| compound | symmetry | method | incompressibility [GPa] |
|---|---|---|---|
| Li4Al8Nb3VN16 | P21 | r²SCAN | 142 |
| Ni2ThSe4 | I41/a | r²SCAN | 86 |
| terbium nickel silicide (TbNiSi₂) | Cmcm | r²SCAN | 132 |
| Ga₃Mo₄Se₁₀S | P3 | r2SCAN+rVV10 | 41 |
| barium indium phosphide (BaInP) | Pnma | r²SCAN | 30 |
| scandium zirconium nitride (ScZr₃N₄) | Pm3̄m | r²SCAN | 253 |
| NaSrCaGeN3 | C2/c | r²SCAN | 86 |
| K2Cu3Se2Br | R-3m | r2SCAN+rVV10 | 19 |
| yttrium beryllium silicide (Y₂BeSi₃) | P6/mmm | r²SCAN | 100 |
| Be₂PH | R3̄m | r2SCAN+rVV10 | 83 |
| CoPt₃ intermetallic | Cmmm | r²SCAN | 245 |
| Rb2AgTaSe4 | Fddd | r2SCAN+rVV10 | 19 |